Calculated properties

BiIr2O7 (space group P21/c) was studied in r²SCAN+rVV10, where its atomic volume equals 12.0 Å3/atom.
Within r²SCAN+U, Co3Cu2O5 (space group #164) (remark: the magnetic order is undecided) is found to have a net spin moment of 0.50 μB/atom.
GaAlS3 (space group Cc) was studied in r²SCANh, where its enthalpy of formation equals -1.06 eV/atom.
BaVSe4 (space group P1) was studied in DFT-r2SCAN, where its atomic volume equals 26.1 Å3/atom.
Within DFT-r2SCAN, Al3FeIr4 (space group #123) is found to have a B0 of 252 GPa.
As2CaS6Si (space group #5) was studied in DFT-r2SCAN, where its net spin moment equals 0.00 μB/atom.
Within BEEF-vdW, C3Zr4 (space group #15) (compare: mixture) is found to have an E_f (BEEF-vdW) of -0.805 eV/atom, a Bayesian error estimate for the energy of formation (BEEF-vdW) of 0.178 eV/atom, an ensemble spread of the energy of decomposition into competing phases of 1 meV per atom and an ensemble probability of stability against decomposition into its competing phases of 100 %.
AlB2Ir5Sc2 (space group #65) was studied in DFT-r2SCAN, where its density equals 13.45 g cm⁻³, its signed distance to the hull of all other phases (positive above) equals 250 meV per atom, its cohesive energy (E_coh) equals 6.72 eV/atom and its total DOS at the Fermi energy equals 0.14 per eV per atom.
Within DFT-r2SCAN, GaRuNbO6 (space group P42nm) is found to have a net spin moment of 0.00 μB/atom.
Within DFT-r2SCAN, LaO6Sr2Ta (space group #2) is found to have a net spin moment of 0.00 μB/atom.
Within DFT-r2SCAN, MnGaPo2 (space group P-3m1) is found to have a B0 of 16 GPa.
NaBaP (space group P63/mmc) was studied in the relaxation of a second structure type (r²SCAN), where its ΔEg^DFT (initial phase → half-Heusler) equals 0.52 eV and its volume change on transformation to the half-Heusler structure equals 15.0 %.
Within DFT-r2SCAN, HMn4Ti4 (space group #139) is found to have a density of 5.88 g cm⁻³, a signed distance to the hull of all other phases (positive above) of 32 meV per atom, a cohesive energy (E_coh) of 3.94 eV/atom and a total DOS at the Fermi energy of 0.86 per eV per atom.
D03 Fe3Ni was studied in DFT-r2SCAN, where its calculated band-gap energy equals 0.00 eV.
pyrochlore O7Os2Y2 was studied in DFT-HSE06 (remark: the magnetic order is undecided), where its largest atom-resolved magnetic moment equals 1.05 μ_B, its magnetization equals 0.00 T and its energy gain of the FM state over the most stable alternative spin configuration equals -87.4 meV per magnetic atom.
F8Mn3 (space group #2) was studied in r²SCAN+U, where its density equals 3.80 g cm⁻³ and its signed distance to the hull of all other phases (positive above) equals 35 meV per atom.
Measurements on GaF3 (R-3c) find a density of 4.47 g/cm³ (trigonal, heated in F2 at 630 C) and a cohesive energy of 4.35 eV per atom (heats of formation). GaF3 (space group R-3c) was studied in DFT-r2SCAN, where its density equals 4.57 g cm⁻³, its signed distance to the hull of all other phases (positive above) equals -1028 meV per atom and its cohesive energy (E_coh) equals 4.27 eV/atom.
Within DFT-r2SCAN, strontium scandate (SrSc2O4) (space group #11) is found to have an atomic volume of 13.8 Å3/atom.
MnN4PrZn3 (space group #12) was studied in DFT-r2SCAN (remark: 4f moments left out), where its largest atom-resolved magnetic moment equals 2.93 μ_B, its magnetization equals 0.00 T and its energy gain of the FM state over the most stable alternative spin configuration equals -76 meV per magnetic atom.
Within DFT-r2SCAN, SrAg3GaSe4 (space group Fdd2) is found to have an atomic volume of 23.7 Å3/atom.
Within DFT-PBEsol, Pd12GeSi5 (space group P-62m) is found to have a net spin moment of 0.00 μB/atom.
Within DFT-r2SCAN, CuFe16Hf3Ti4 (space group #215) is found to have a density of 8.58 g cm⁻³, a signed distance to the hull of all other phases (positive above) of 33 meV per atom, a cohesive energy (E_coh) of 5.02 eV/atom and a total DOS at the Fermi energy of 0.45 per eV per atom.
Within DFT-r2SCAN, Al3Ni2Si (space group #129) is found to have a net spin moment of 0.00 μB/atom.
manganese sulfide (MnS) (space group #166) was studied in DFT-HSE06, where its calculated smallest direct gap equals 3.18 eV.
The (20-1) surface plane of GaLi2Mn2Te5 (space group #9) was studied in DFT-r2SCAN, where its surface energy γ equals 0.25 J m-2.
Within DFT-PBEsol, Cr6PdGa4 (space group P4/mmm) is found to have an enthalpy of formation of -0.16 eV/atom.
Within DFT-r2SCAN, TiFeP (space group Pnma) is found to have an atomic volume of 12.6 Å3/atom.
Within DFT-r2SCAN, Ag2O2Sr (space group #141) is found to have a density of 6.68 g cm⁻³, a signed distance to the hull of all other phases (positive above) of 49 meV per atom and a cohesive energy (E_coh) of 3.92 eV/atom.
LiBiO3 (space group R-3) was studied in DFT-r2SCAN, where its atomic volume equals 12.4 Å3/atom.
Within DFT-r2SCAN, Rh4PtZn4Ge (space group R-3m) is found to have an enthalpy of formation of -0.58 eV/atom.
The (21-30) surface of LaCuAl (space group P-62m) was studied in r²SCAN+rVV10, where its surface energy γ equals 1.35 J m-2.
Within DFT-r2SCAN, Cr5B4 (space group P4/m) is found to have an atomic volume of 9.4 Å3/atom.